Formula  Symmetry  Case  Method  Q_Bader(Li), q = -2 [e]
monoclinic ordered Ga0.125Al0.875N  Cm  lithium incorporated on the aluminum sublattice (Li_{Al}), an ordered alloy, on the 2a site with 4 N neighbours at a mean 1.90 Å  r²SCAN  0.87